Relaxed structures from a DFT study of an O vacancy near the interface of nitrided SiO2 on 4H-SiC(11-20)

They can include metastable forms and reference structures, such as a clean host or a free molecule. Learned potentials proposed many of the starting structures, and made any amorphous part.

A periodic cell (C136H8N24O119Si214), relaxed in HSE06:
501
Lattice="10.6618 10.0772 0 -10.6618 10.0772 0 0.2082 1.0451 27.3764" pbc="T T T"
Si -8.03 10.247 0.618
Si 2.63 10.249 0.617
C -7.94 12.207 0.582
C 2.721 12.209 0.583
Si 0.949 2.881 0.658
Si -0.71 5.388 0.696
Si -4.463 7.815 0.73
Si 6.198 7.815 0.729
C -4.36 9.689 0.719
C 6.302 9.689 0.721
Si -2.649 10.481 0.741
Si 8.013 10.481 0.745
Si 0.947 12.959 0.657
Si -0.713 15.465 0.694
Si 4.59 5.282 0.799
Si 0.937 7.844 0.787
Si -4.4 12.929 0.804
Si 6.26 12.928 0.804
Si 4.59 15.36 0.8
Si 0.938 17.919 0.788
N -4.452 4.601 0.918
N 0.874 4.642 0.87
N -6.032 7.033 0.927
N 4.63 7.033 0.927
N -0.647 7.135 0.919
N -9.656 9.603 0.872
N 1.005 9.605 0.873
N -2.816 12.227 0.932
N 7.845 12.227 0.933
N -4.452 14.679 0.917
N 0.871 14.72 0.869
N -0.647 17.212 0.918
C 0.038 2.126 2.147
C -1.728 4.666 2.135
C -7.043 9.656 2.141
C 3.619 9.656 2.14
C 0.038 12.204 2.148
C -1.729 14.744 2.134
Si 0.075 0.237 2.187
Si -1.753 2.775 2.192
C 3.58 4.639 2.235
Si -3.498 5.281 2.213
Si 1.817 5.271 2.217
C -3.453 7.168 2.166
C 1.878 7.151 2.23
C 7.208 7.169 2.165
Si -7.013 7.749 2.223
Si 3.649 7.749 2.222
Si -1.679 7.796 2.195
C -1.699 9.699 2.167
C 8.963 9.699 2.17
Si -5.286 10.338 2.215
Si 0.074 10.314 2.188
Si 5.375 10.338 2.216
Si -7.082 12.819 2.217
Si 3.579 12.819 2.217
Si -1.753 12.853 2.191
C 3.58 14.716 2.236
Si 1.816 15.348 2.216
Si -3.498 15.359 2.213
C 1.878 17.228 2.232
Si -1.679 17.873 2.195
C -5.319 12.22 2.262
C 5.342 12.22 2.263
Si 0.916 2.749 3.733
Si -0.84 5.28 3.734
Si -4.361 7.795 3.742
Si 6.3 7.795 3.742
C -4.375 9.687 3.739
C 6.287 9.688 3.74
Si -7.943 10.292 3.72
Si -2.593 10.323 3.742
Si 2.719 10.292 3.72
Si 8.069 10.323 3.745
C -7.971 12.191 3.738
C 2.691 12.191 3.738
Si 0.916 12.826 3.733
Si -0.84 15.358 3.733
C 0.933 4.642 3.758
C -4.378 4.657 3.77
Si 4.494 5.271 3.772
C -6.141 7.172 3.777
C -0.828 7.181 3.76
C 4.52 7.172 3.777
Si 0.959 7.791 3.762
C -9.723 9.684 3.752
C 0.939 9.684 3.751
C -2.6 12.225 3.761
C 8.062 12.225 3.763
Si -4.392 12.841 3.774
Si 6.27 12.841 3.775
C -4.378 14.735 3.769
C 0.933 14.719 3.758
Si 4.494 15.348 3.773
C -0.829 17.258 3.759
Si 0.959 17.868 3.763
Si 0.06 0.236 5.291
C 0.048 2.129 5.283
Si -1.724 2.758 5.298
C -1.723 4.647 5.279
C 3.603 4.636 5.296
Si -3.496 5.28 5.297
Si 1.827 5.269 5.291
C -3.483 7.173 5.281
C 1.845 7.167 5.293
C 7.178 7.174 5.282
Si -7.04 7.793 5.297
Si -1.71 7.796 5.292
Si 3.622 7.793 5.297
C -7.047 9.682 5.27
C -1.716 9.685 5.283
C 3.615 9.682 5.271
C 8.945 9.686 5.285
Si -5.268 10.313 5.279
Si 0.06 10.313 5.29
Si 5.394 10.313 5.28
C -5.282 12.207 5.295
C 0.048 12.207 5.283
C 5.38 12.207 5.297
Si -7.063 12.824 5.281
Si -1.724 12.835 5.296
Si 3.599 12.824 5.282
C -1.723 14.725 5.277
C 3.604 14.713 5.297
Si 1.828 15.347 5.29
Si -3.497 15.357 5.296
C 1.845 17.244 5.292
Si -1.71 17.874 5.292
Si 0.94 2.752 6.82
C -4.387 4.645 6.83
C 0.942 4.641 6.826
Si -0.83 5.276 6.819
Si 4.497 5.272 6.827
C -6.154 7.168 6.831
C -0.822 7.17 6.823
C 4.508 7.169 6.831
Si -4.379 7.795 6.815
Si 0.953 7.792 6.823
Si 6.283 7.795 6.816
C -9.714 9.681 6.83
C -4.383 9.683 6.815
C 0.949 9.681 6.83
C 6.279 9.683 6.817
Si -7.939 10.312 6.817
Si -2.607 10.316 6.821
Si 2.723 10.312 6.818
Si 8.055 10.316 6.824
C -7.947 12.205 6.823
C -2.615 12.209 6.831
C 2.716 12.205 6.824
C 8.047 12.21 6.833
Si -4.392 12.834 6.826
Si 0.941 12.83 6.82
Si 6.27 12.834 6.828
C -4.388 14.723 6.828
C 0.942 14.718 6.825
Si 4.498 15.349 6.829
Si -0.83 15.353 6.816
C -0.822 17.247 6.823
Si 0.953 17.87 6.822
C -3.485 7.169 8.344
C 7.176 7.17 8.346
Si -5.273 10.315 8.348
C 1.845 17.244 8.348
C 0.052 2.127 8.358
Si -1.724 2.752 8.37
C -1.722 4.641 8.357
C 3.606 4.642 8.359
Si -3.495 5.276 8.359
Si 1.831 5.273 8.358
C 1.844 7.168 8.351
Si -7.043 7.793 8.363
Si -1.711 7.792 8.354
Si 3.619 7.794 8.363
C -7.05 9.683 8.357
C -1.714 9.681 8.357
C 3.613 9.684 8.358
C 8.947 9.682 8.361
Si 0.061 10.312 8.371
Si 5.39 10.315 8.351
C -5.282 12.209 8.353
C 0.052 12.204 8.357
C 5.381 12.208 8.356
Si -7.058 12.831 8.363
Si -1.724 12.83 8.366
Si 3.606 12.831 8.365
C -1.722 14.718 8.351
C 3.608 14.72 8.361
Si 1.833 15.35 8.356
Si -3.495 15.354 8.357
Si -1.711 17.87 8.354
Si 0.06 20.389 8.371
Si 0.933 2.747 9.899
C -4.386 4.645 9.893
C 0.938 4.636 9.891
Si -0.837 5.268 9.895
Si 4.5 5.276 9.888
C -6.144 7.172 9.897
C -0.817 7.164 9.882
C 4.517 7.172 9.897
Si -4.37 7.795 9.877
Si 0.96 7.789 9.884
Si 6.293 7.794 9.881
C -9.711 9.678 9.918
C -4.379 9.683 9.874
C 0.952 9.679 9.919
C 6.283 9.682 9.879
Si -7.936 10.31 9.902
Si -2.603 10.313 9.894
Si 2.728 10.311 9.905
Si 8.06 10.311 9.902
C -7.95 12.206 9.907
C -2.619 12.206 9.903
C 2.714 12.206 9.91
C 8.045 12.205 9.909
Si -4.395 12.835 9.883
Si 0.935 12.825 9.897
Si 6.269 12.833 9.888
C -4.388 14.723 9.888
C 0.941 14.713 9.889
Si -0.835 15.346 9.887
Si 4.502 15.352 9.892
C -0.817 17.241 9.881
Si 0.96 17.865 9.88
C 0.043 2.121 11.432
C -1.738 4.631 11.439
C 3.617 4.65 11.42
Si -3.509 5.279 11.429
Si 1.834 5.261 11.418
C -3.476 7.176 11.402
C 1.857 7.168 11.402
C 7.187 7.175 11.408
Si -7.022 7.793 11.437
Si -1.691 7.794 11.414
Si 3.639 7.793 11.439
C -7.044 9.69 11.444
C -1.716 9.687 11.433
C 3.619 9.69 11.448
C 8.948 9.681 11.441
Si -5.258 10.318 11.404
Si 5.407 10.316 11.411
C -5.279 12.218 11.411
C 0.043 12.2 11.43
C 5.386 12.217 11.416
Si -7.068 12.836 11.446
C -1.74 14.708 11.421
C 3.622 14.728 11.427
Si 1.837 15.338 11.416
Si -3.51 15.356 11.423
C 1.862 17.245 11.394
Si -1.688 17.868 11.42
Si -1.741 2.734 11.46
Si 0.06 10.303 11.469
Si -1.741 12.816 11.451
Si 3.597 12.835 11.45
Si 0.06 20.379 11.47
Si -0.814 5.277 12.944
C -0.764 7.164 12.939
C -4.359 9.689 12.941
Si -0.817 15.348 12.92
C -0.75 17.229 12.928
Si 1.008 17.867 12.938
Si 0.891 2.708 12.999
C 0.932 4.615 12.961
Si 4.478 5.283 12.976
C -6.097 7.168 13.002
C 4.565 7.165 12.998
Si -4.332 7.793 12.957
Si 1.003 7.784 12.954
Si 6.335 7.788 12.969
C 6.303 9.683 12.952
Si -7.949 10.333 12.988
Si -2.582 10.297 13
Si 2.712 10.332 12.992
Si 8.088 10.267 13.023
C -7.994 12.216 13.025
C -2.637 12.204 13.032
C 2.667 12.216 13.027
C 8.024 12.185 13.04
Si -4.41 12.841 12.962
Si 0.893 12.792 12.995
Si 6.255 12.839 12.97
C -4.405 14.728 12.991
C 0.93 14.692 12.958
C 6.267 14.731 13.006
Si 4.479 15.363 12.988
C 0.957 9.674 13.069
C 0.959 19.75 13.064
N -3.325 7.134 14.249
N 2.022 7.099 14.212
N -5.438 12.216 14.236
N 5.217 12.218 14.237
N 2.028 17.2 14.199
N -0.085 1.985 14.311
N 3.491 4.62 14.289
N -1.642 9.575 14.333
N -0.084 12.081 14.308
N 3.472 14.707 14.297
N -3.327 17.192 14.261
Si -3.411 5.379 14.444
Si 1.884 5.367 14.387
Si -1.716 7.813 14.412
N 9.035 9.528 14.354
Si -5.308 10.456 14.355
Si 5.35 10.457 14.36
Si -3.434 15.443 14.432
Si 1.863 15.472 14.382
Si -1.662 2.756 14.525
C -1.657 4.662 14.531
Si -7.063 7.828 14.457
Si 3.595 7.815 14.452
C -7.003 9.69 14.462
C 3.656 9.681 14.466
Si -7.017 12.948 14.451
Si -1.658 12.857 14.525
Si 3.639 12.954 14.453
C -1.679 14.76 14.504
Si -1.672 17.8 14.473
Si -0.058 10.33 14.555
Si -0.059 20.385 14.558
H -7.512 10.043 15.368
H 3.144 10.032 15.371
O -4.316 10.12 15.575
O 6.347 10.147 15.583
O 0.922 5.158 15.704
O -1.012 7.11 15.722
O 0.84 15.384 15.673
O -4.194 4.948 15.788
H 8.426 12.349 15.798
H -2.233 12.369 15.796
O -4.203 14.998 15.783
Si -0.762 15.81 15.783
Si -0.676 5.503 15.895
O -6.499 7.332 15.896
O 4.181 7.306 15.875
O -7.514 12.603 15.98
O 3.158 12.605 15.986
O 0.446 9.913 16.078
O 0.445 19.958 16.084
O 4.156 4.681 17.103
O 4.158 14.772 17.094
Si -4.279 10.02 17.156
Si 6.363 10.023 17.162
Si -4.926 15.126 17.202
Si 5.737 15.141 17.202
O -1.204 15.525 17.327
O -1.11 5.075 17.393
Si -6.038 7.603 17.416
Si 4.619 7.584 17.398
Si -7.326 13.402 17.395
Si 3.334 13.42 17.393
O -5.542 9.127 17.607
O 5.108 9.11 17.585
O -2.909 9.339 17.603
O 7.74 9.351 17.608
O -4.833 6.575 17.746
O 5.826 6.563 17.742
Si 0.535 9.993 17.713
Si 0.53 20.059 17.718
O -4.257 11.494 17.763
O 6.357 11.483 17.8
O 1.893 13.695 18.031
O 0.419 1.455 18.116
O 1.909 3.583 18.075
O 0.412 11.543 18.11
O -4.255 14.081 18.225
O 6.402 14.083 18.215
O -8.729 9.418 18.287
O 1.945 9.442 18.285
O 3.393 7.323 18.414
O -6.441 12.588 18.488
O 4.198 12.625 18.517
O 3.421 17.416 18.458
O -0.595 9.187 18.562
O -0.613 19.264 18.561
Si -4.835 12.652 18.696
Si 5.807 12.67 18.713
Si 0.883 12.825 18.945
Si -0.837 15.247 18.878
Si 0.949 2.677 19.008
Si -0.789 5.033 18.973
Si -2.143 9.305 19.015
Si 8.503 9.337 19.023
O -0.447 13.709 19.175
O 0.438 6.037 19.321
Si 2.743 8.485 19.324
O 0.432 16.164 19.308
O -0.349 3.543 19.416
Si -7.92 8.499 19.35
O -2.759 8.042 19.807
O 7.877 8.1 19.843
O -2.044 5.508 19.888
O -2.409 10.608 19.949
O 8.245 10.653 19.937
O -2.063 15.656 19.861
O 3.976 9.235 20.042
O -6.719 9.304 20.065
O -4.367 12.423 20.206
O 6.298 12.472 20.22
O -8.868 12.265 20.29
O 1.651 12.414 20.305
O 1.793 7.89 20.494
O 1.799 17.977 20.521
Si 0.663 6.777 20.745
Si 0.652 16.874 20.747
Si -2.224 6.871 20.765
Si -2.235 16.992 20.774
Si -3.472 11.306 20.958
Si 7.184 11.339 20.96
O -0.755 7.395 21.233
O -0.761 17.505 21.236
Si 4.531 9.818 21.434
O 6.107 10.217 21.44
Si -6.109 9.79 21.473
O -4.531 10.173 21.451
O 3.666 11.154 21.656
Si 2.29 11.975 21.71
O -6.935 11.122 21.823
Si -8.32 11.926 21.756
O 1.035 5.71 21.909
O 1.007 15.785 21.895
O -3.194 6.629 22.024
O -3.192 16.725 22.035
O -2.637 12.072 22.117
O 8.038 12.074 22.124
O -6.352 8.607 22.544
O -9.49 11.065 22.484
O 1.163 11.084 22.468
O 4.286 8.686 22.561
O -8.001 13.247 22.64
O 2.672 13.25 22.637
O -0.985 4.135 22.671
O -0.998 14.198 22.658
O -3.676 14.332 22.948
Si -2.364 13.376 23.045
O 6.999 14.318 22.96
Si -2.343 3.298 23.054
Si 0.184 5.167 23.179
Si 0.164 15.237 23.168
Si -3.817 5.82 23.295
Si -3.835 15.912 23.291
O 5.293 6.365 23.527
O -5.352 6.331 23.556
Si -5.722 7.904 23.848
Si 4.927 7.938 23.836
O -0.466 6.38 23.995
O -0.496 16.441 23.988
O -4.269 8.545 24.075
O 6.384 8.566 24.071
Si -9.642 10.859 24.079
Si 1.012 10.872 24.063
Si 2.324 3.4 24.204
O 1.212 4.55 24.249
Si 2.321 13.483 24.197
O 1.204 14.63 24.233
O -0.538 10.759 24.435
O -8.764 9.601 24.54
O 1.886 9.612 24.53
O 10.133 10.742 24.452
O -2.116 12.875 24.571
O 8.574 12.872 24.577
O -2.96 6.01 24.665
O -2.99 16.093 24.672
O -9.01 12.148 24.825
O 1.645 12.155 24.816
O -3.106 10.53 25.031
O 7.561 10.535 25.038
Si -1.555 6.677 25.128
O -6.662 8.242 25.134
O -1.773 8.274 25.066
O 3.989 8.253 25.13
O -7.06 13.828 25.109
O 3.594 13.836 25.11
Si -1.576 16.749 25.128
O -1.782 18.348 25.059
Si -3.23 8.943 25.215
Si 7.427 8.948 25.213
Si -1.782 11.429 25.2
Si 8.891 11.425 25.209
Si -7.819 9.184 25.78
Si 2.83 9.194 25.772
O -1.123 6.138 26.592
O -3.753 8.408 26.639
O 6.904 8.411 26.636
O -7.276 10.496 26.63
O 3.378 10.503 26.624
Si -6.618 14.071 26.64
Si 4.041 14.074 26.64
O -1.132 16.215 26.59
H 0.418 3.619 26.797
O 1.878 8.385 26.8
O -1.505 11.416 26.785
O 9.164 11.413 26.795
H 0.417 13.696 26.797
O 1.887 18.455 26.807
O 4.115 5.619 26.868
O -5.069 13.551 26.852
O 5.59 13.552 26.852
O 4.114 15.698 26.869
H -4.691 11.079 27.206
H 5.972 11.081 27.207

A periodic cell (C136H8N24O119Si214, charge -1, net moment 1 μB), relaxed in HSE06:
501
Lattice="10.6618 10.0772 0 -10.6618 10.0772 0 0.2082 1.0451 27.3764" pbc="T T T"
Si -8.029 10.247 0.619
Si 2.632 10.245 0.617
C -7.94 12.208 0.583
C 2.722 12.207 0.582
Si 0.949 2.882 0.658
Si -0.71 5.387 0.695
Si -4.464 7.815 0.73
Si 6.198 7.816 0.733
C -4.36 9.69 0.719
C 6.302 9.689 0.72
Si -2.65 10.482 0.742
Si 8.013 10.481 0.744
Si 0.948 12.959 0.658
Si -0.711 15.464 0.705
Si 4.591 5.283 0.802
Si 0.939 7.842 0.789
Si -4.401 12.93 0.805
Si 6.262 12.928 0.805
Si 4.59 15.359 0.8
Si 0.939 17.919 0.79
N -4.452 4.602 0.916
N 0.874 4.642 0.869
N -6.033 7.033 0.926
N 4.629 7.034 0.928
N -0.647 7.135 0.916
N -9.655 9.604 0.871
N 1.006 9.603 0.869
N -2.816 12.228 0.931
N 7.846 12.227 0.93
N -4.451 14.68 0.919
N 0.873 14.72 0.871
N -0.645 17.212 0.92
C 0.038 2.126 2.146
C -1.729 4.666 2.133
C -7.043 9.656 2.14
C 3.619 9.656 2.139
C 0.038 12.204 2.146
C -1.729 14.743 2.14
Si 0.075 0.237 2.188
Si -1.753 2.775 2.191
C 3.58 4.639 2.236
Si -3.498 5.282 2.213
Si 1.817 5.271 2.218
C -3.454 7.169 2.164
C 1.878 7.151 2.231
C 7.209 7.169 2.166
Si -7.013 7.749 2.224
Si 3.649 7.749 2.224
Si -1.679 7.797 2.194
C -1.699 9.699 2.165
C 8.963 9.699 2.167
Si -5.287 10.339 2.216
Si 0.075 10.314 2.186
Si 5.375 10.338 2.216
Si -7.082 12.819 2.219
Si 3.58 12.819 2.218
Si -1.753 12.853 2.193
C 3.58 14.716 2.235
Si 1.817 15.348 2.22
Si -3.498 15.359 2.217
C 1.879 17.228 2.233
Si -1.678 17.874 2.198
C -5.319 12.221 2.261
C 5.343 12.22 2.261
Si 0.916 2.749 3.734
Si -0.84 5.281 3.734
Si -4.362 7.796 3.742
Si 6.301 7.796 3.744
C -4.375 9.688 3.737
C 0.938 9.684 3.749
C 6.287 9.688 3.738
Si -7.944 10.293 3.722
Si -2.594 10.324 3.742
Si 2.718 10.293 3.721
Si 8.069 10.323 3.744
C -7.972 12.192 3.737
C 2.69 12.192 3.736
Si 0.916 12.827 3.733
Si -0.841 15.358 3.739
C 0.933 4.642 3.757
C -4.378 4.658 3.768
Si 4.495 5.272 3.775
C -6.142 7.172 3.776
C -0.829 7.182 3.757
C 4.521 7.172 3.777
Si 0.959 7.791 3.763
C -9.724 9.684 3.75
C -2.601 12.226 3.76
C 8.061 12.226 3.759
Si -4.392 12.842 3.775
Si 6.27 12.842 3.774
C -4.378 14.736 3.771
C 0.933 14.72 3.759
Si 4.494 15.349 3.773
C -0.829 17.259 3.76
Si 0.959 17.868 3.766
Si 0.059 0.236 5.292
C 0.047 2.13 5.28
Si -1.725 2.759 5.296
C -1.723 4.648 5.275
C 3.604 4.637 5.296
Si -3.497 5.281 5.297
Si 1.827 5.27 5.292
C -3.484 7.175 5.279
C 1.845 7.167 5.29
C 7.178 7.175 5.281
Si -7.041 7.794 5.299
Si -1.711 7.798 5.291
Si 3.622 7.794 5.299
C -7.048 9.683 5.269
C -1.717 9.686 5.279
C 3.614 9.683 5.268
C 8.945 9.686 5.281
Si -5.269 10.314 5.279
Si 0.059 10.315 5.289
Si 5.394 10.313 5.28
C -5.283 12.208 5.294
C 0.047 12.208 5.279
C 5.378 12.208 5.293
Si -7.064 12.825 5.283
Si -1.725 12.837 5.297
Si 3.598 12.825 5.282
C -1.723 14.726 5.28
C 3.603 14.715 5.295
Si 1.826 15.348 5.294
Si -3.497 15.358 5.301
C 1.844 17.245 5.294
Si -1.71 17.875 5.296
Si 0.939 2.753 6.821
C -4.389 4.647 6.826
C 0.942 4.642 6.823
Si -0.831 5.277 6.818
Si 4.498 5.274 6.831
C -6.156 7.17 6.83
C -0.823 7.171 6.819
C 4.507 7.17 6.829
Si -4.381 7.796 6.816
Si 0.953 7.793 6.823
Si 6.283 7.795 6.82
C -9.715 9.682 6.829
C -4.385 9.684 6.812
C 0.947 9.682 6.826
C 6.277 9.684 6.813
Si -7.941 10.313 6.819
Si -2.609 10.318 6.819
Si 2.722 10.313 6.817
Si 8.054 10.316 6.822
C -7.948 12.206 6.822
C -2.616 12.212 6.827
C 2.714 12.206 6.82
C 8.045 12.211 6.827
Si -4.393 12.836 6.828
Si 0.939 12.832 6.819
Si 6.269 12.834 6.826
C -4.387 14.724 6.83
C 0.941 14.72 6.825
Si -0.832 15.356 6.825
Si 4.496 15.351 6.829
C -0.824 17.249 6.824
Si 0.951 17.87 6.829
C -3.488 7.171 8.341
C 1.844 7.168 8.346
C 7.174 7.171 8.345
Si -5.276 10.317 8.348
C 5.378 12.21 8.349
C 0.05 2.128 8.354
Si -1.726 2.752 8.365
C -1.723 4.642 8.35
C 3.608 4.644 8.359
Si -3.496 5.278 8.357
Si 1.833 5.273 8.357
Si -7.048 7.795 8.367
Si -1.713 7.794 8.351
Si 3.619 7.794 8.365
C -7.052 9.685 8.355
C -1.717 9.683 8.351
C 3.611 9.684 8.353
C 8.945 9.683 8.352
Si 0.058 10.314 8.368
Si 5.388 10.315 8.35
C -5.284 12.21 8.351
C 0.05 12.206 8.351
Si -7.059 12.832 8.365
Si -1.726 12.834 8.365
Si 3.603 12.832 8.363
C -1.722 14.721 8.358
C 3.605 14.721 8.357
Si -3.495 15.357 8.365
Si 1.829 15.353 8.362
C 1.841 17.247 8.354
Si -1.711 17.87 8.364
Si 0.057 20.388 8.374
Si 0.931 2.747 9.898
C -4.389 4.647 9.886
C 0.94 4.637 9.885
Si -0.834 5.27 9.889
Si 4.505 5.277 9.894
C -6.149 7.174 9.897
C -0.817 7.165 9.873
C 4.517 7.173 9.895
Si -4.375 7.797 9.876
Si 0.96 7.79 9.88
Si 6.296 7.795 9.888
C -9.714 9.68 9.918
C -4.383 9.684 9.871
C 0.949 9.679 9.911
C 6.28 9.684 9.872
Si -7.942 10.311 9.905
Si -2.606 10.316 9.889
Si 2.725 10.311 9.902
Si 8.059 10.309 9.897
C -7.952 12.207 9.904
C -2.62 12.208 9.894
C 2.71 12.207 9.902
C 8.041 12.207 9.897
Si -4.395 12.838 9.885
Si 0.931 12.829 9.894
Si 6.266 12.834 9.883
C -4.385 14.725 9.895
C 0.938 14.716 9.89
Si -0.84 15.354 9.907
Si 4.499 15.354 9.889
C -0.824 17.246 9.888
Si 0.951 17.866 9.896
C 0.041 2.124 11.427
Si -1.743 2.742 11.447
C -1.735 4.639 11.425
C 3.622 4.652 11.423
Si -3.507 5.281 11.421
Si 1.839 5.264 11.414
C -3.48 7.177 11.397
C 1.856 7.169 11.394
C 7.185 7.177 11.406
Si -7.036 7.794 11.442
Si -1.693 7.792 11.406
Si 3.639 7.792 11.441
C -7.05 9.691 11.443
C -1.718 9.68 11.42
C 3.614 9.69 11.44
C 8.942 9.685 11.424
Si -5.267 10.319 11.402
Si 5.404 10.315 11.408
C -5.285 12.219 11.406
C 0.04 12.198 11.418
C 5.378 12.22 11.405
Si -7.07 12.837 11.447
Si -1.743 12.823 11.446
Si 3.592 12.837 11.444
C -1.733 14.713 11.445
C 3.618 14.729 11.417
Si 1.829 15.344 11.423
Si -3.503 15.361 11.443
C 1.852 17.248 11.412
Si 0.057 10.303 11.464
Si -1.686 17.865 11.461
Si 0.052 20.376 11.476
Si -0.815 5.279 12.935
C -0.766 7.164 12.929
Si 1.002 7.78 12.946
C -4.369 9.681 12.935
C 6.301 9.689 12.937
Si 0.889 2.719 12.993
C 0.933 4.623 12.951
Si 4.492 5.287 12.984
C -6.107 7.165 13.001
C 4.559 7.169 12.996
Si -4.344 7.79 12.953
Si 6.347 7.783 12.981
Si -7.964 10.329 12.989
Si -2.593 10.285 12.981
Si 2.71 10.33 12.985
Si 8.083 10.299 12.997
C -7.997 12.217 13.022
C -2.655 12.176 12.992
C 2.663 12.213 13.02
C 8.014 12.215 13.006
Si -4.413 12.844 12.959
Si 0.886 12.79 12.984
Si 6.253 12.845 12.954
C -4.39 14.728 13.013
C 0.932 14.691 12.961
C 6.269 14.736 12.992
Si -0.813 15.382 12.971
Si 4.487 15.361 12.971
C -0.776 17.244 12.961
Si 0.969 17.852 12.977
C 0.955 9.665 13.059
C 0.95 19.751 13.071
N -3.332 7.133 14.243
N 2.018 7.1 14.208
N -5.443 12.207 14.229
N 5.226 12.213 14.226
N 2.016 17.16 14.227
N -0.081 2.025 14.303
N 3.49 4.62 14.289
N -1.651 9.565 14.318
N 9.001 9.658 14.316
Si -5.319 10.449 14.349
Si 5.354 10.45 14.346
N -0.105 12.051 14.269
N 3.511 14.691 14.277
N -3.357 17.198 14.264
Si -3.416 5.378 14.436
Si 1.885 5.368 14.38
Si -1.723 7.808 14.401
Si -7.018 12.947 14.447
Si 3.651 12.945 14.442
Si 1.899 15.427 14.382
Si -1.67 2.762 14.501
C -1.663 4.669 14.52
Si -7.082 7.812 14.462
Si 3.593 7.817 14.453
C -7.014 9.678 14.46
C 3.654 9.683 14.458
Si -0.067 10.317 14.538
Si -1.695 12.802 14.49
C -1.667 14.702 14.512
Si -3.4 15.477 14.467
Si -0.091 20.417 14.547
Si -1.656 17.877 14.69
H -7.525 10.035 15.363
H 3.146 10.039 15.362
O -4.328 10.115 15.572
O 6.325 10.126 15.583
O 0.918 5.16 15.697
O -1.017 7.11 15.714
H -2.311 12.277 15.726
O 1.024 15.119 15.726
O -4.199 4.949 15.784
H 8.408 12.362 15.771
O -4.179 14.981 15.804
Si -0.679 5.502 15.883
O -6.492 7.33 15.899
O 4.146 7.321 15.898
O -7.506 12.604 15.981
O 3.162 12.601 15.977
Si -0.545 14.717 16.028
O 0.428 9.915 16.073
O 0.453 20.024 16.073
O 4.166 4.682 17.108
O 4.151 14.766 17.101
Si -4.285 10.023 17.151
Si 6.364 10.015 17.16
Si -4.914 15.131 17.208
Si 5.731 15.137 17.198
O -1.109 5.078 17.387
Si -6.038 7.602 17.419
Si 4.62 7.591 17.411
Si -7.319 13.405 17.393
Si 3.333 13.407 17.387
O -1.099 15.359 17.428
O -5.539 9.125 17.615
O 5.103 9.118 17.609
O -2.913 9.342 17.597
O 7.728 9.338 17.62
O 5.827 6.57 17.744
Si 0.523 9.975 17.704
Si 0.528 20.065 17.699
O -4.837 6.569 17.751
O -4.257 11.496 17.763
O 6.382 11.487 17.778
O 0.417 1.455 18.139
O 1.915 3.586 18.075
O 0.404 11.512 18.15
O 1.901 13.651 18.065
O -4.257 14.089 18.25
O 6.402 14.084 18.215
O -8.727 9.427 18.276
O 1.934 9.412 18.261
O 3.421 7.327 18.463
O -6.44 12.588 18.492
O 4.211 12.606 18.499
O 3.425 17.423 18.469
O -0.603 9.16 18.555
O -0.602 19.266 18.556
Si -4.834 12.654 18.698
Si 5.818 12.66 18.697
Si 0.956 2.681 19.009
Si -0.785 5.038 18.965
Si -2.149 9.296 19.007
Si 8.516 9.314 19.014
Si 0.928 12.763 18.999
Si -0.774 15.17 18.995
O 0.435 6.051 19.315
Si -7.919 8.517 19.344
Si 2.736 8.498 19.333
O -0.336 3.556 19.421
O -0.365 13.65 19.372
O 0.478 16.123 19.387
O -2.772 8.037 19.802
O -2.749 18.144 19.842
O -2.042 5.507 19.884
O -2.404 10.597 19.948
O 8.254 10.625 19.943
O -2.018 15.616 19.938
O -6.716 9.325 20.06
O 3.927 9.309 20.06
O -4.363 12.416 20.208
O 6.299 12.446 20.209
O -8.856 12.281 20.296
O 1.764 12.302 20.302
O 1.785 7.902 20.504
O 1.812 18.004 20.535
Si 0.656 6.786 20.741
Si -2.23 6.869 20.758
Si 0.687 16.887 20.794
Si -2.202 16.983 20.801
Si 7.19 11.318 20.95
Si -3.461 11.304 20.956
O -0.765 7.398 21.232
O -0.735 17.508 21.273
O 6.121 10.19 21.439
Si -6.104 9.797 21.47
Si 4.544 9.803 21.46
O -4.523 10.178 21.462
O -6.929 11.126 21.837
O 3.716 11.137 21.805
Si -8.313 11.933 21.757
Si 2.329 11.94 21.752
O 1.026 5.713 21.903
O -3.197 6.624 22.02
O 1.057 15.823 21.963
O -2.612 12.074 22.105
O 8.032 12.067 22.118
O -3.172 16.737 22.06
O -6.348 8.607 22.537
O 4.306 8.625 22.541
O -9.486 11.074 22.485
O 1.169 11.067 22.484
O -7.995 13.252 22.645
O 2.651 13.252 22.649
O -0.991 4.131 22.668
O -0.967 14.206 22.672
O -3.648 14.329 22.944
Si -2.35 3.291 23.046
Si -2.335 13.375 23.037
O 6.994 14.314 22.956
Si 0.177 5.166 23.172
Si 0.188 15.244 23.202
Si -3.821 5.817 23.29
Si -3.815 15.904 23.301
O 5.308 6.339 23.545
O -5.355 6.331 23.553
Si -5.724 7.904 23.842
Si 4.936 7.912 23.839
O -0.473 6.378 23.991
O -0.483 16.442 24.02
O -4.271 8.544 24.074
O 6.386 8.554 24.075
Si -9.643 10.863 24.078
Si 1.016 10.856 24.077
Si 2.321 3.404 24.206
O 1.206 4.552 24.244
Si 2.321 13.473 24.214
O 1.207 14.621 24.278
O -0.533 10.741 24.447
O 10.132 10.743 24.448
O -8.766 9.605 24.54
O 1.891 9.596 24.538
O -2.096 12.868 24.563
O 8.566 12.868 24.571
O -2.965 6.007 24.662
O -2.982 16.081 24.688
O 1.651 12.14 24.831
O -9.014 12.152 24.828
O -3.104 10.528 25.029
O 7.559 10.53 25.034
Si -1.56 6.673 25.126
O -6.666 8.243 25.128
O 3.994 8.241 25.127
O -1.777 8.27 25.065
O -7.065 13.834 25.113
O 3.604 13.821 25.112
Si -1.574 16.746 25.146
O -1.782 18.345 25.072
Si -3.232 8.941 25.214
Si 7.426 8.944 25.217
Si -1.777 11.424 25.201
Si 8.887 11.423 25.205
Si -7.82 9.185 25.779
Si 2.839 9.183 25.777
O -1.123 6.136 26.589
O -3.756 8.409 26.638
O 6.899 8.41 26.639
O -7.276 10.497 26.628
O 3.383 10.495 26.626
Si -6.619 14.074 26.644
Si 4.045 14.07 26.643
O -1.138 16.21 26.608
H 0.42 3.62 26.796
O 1.886 8.376 26.805
O -1.506 11.416 26.786
O 9.16 11.413 26.79
H 0.419 13.697 26.797
O 1.887 18.456 26.806
O 4.115 5.621 26.87
O -5.07 13.553 26.852
O 5.594 13.551 26.852
O 4.116 15.695 26.867
H -4.691 11.08 27.205
H 5.972 11.079 27.206
